Simulation summary

α-cristobalite SiO2(101) with 4.9 single silanols per nm², band of the Hf-O stretch of OH bonded to Hf (the 3rd highest in wavenumber of 3 such; 2 modes per cell) at the reacting site before the step Hf-O-H* + SiCl4 → Hf-O-SiCl3* + HCl (earlier: HfCl4 binds at O-H and loses Cl as HCl, then H2O replaces the grafted group's Cl with OH, releasing HCl (three times)), 1.6 nm² cell by r2SCAN+rVV10 => mean length of the stretching bonds 2.013 Å, Cartesian force constant between the bond's two atoms (along the bond) 15.4 eV/Å², share of the named motion in the band 62 %
clean Si(111)-2×2 with adatoms, band of the Si-H stretch of SiH bonded to three Si (one mode per cell) at the reacting site after the step GeH4(g) → GeH3* + H* (at an adatom and the nearest rest atom (bare Si and bare Si)), 1.5 nm² surface cell by GGA-PBEsol (remark: the product may have lower forms) => mean length of the stretching bonds 1.508 Å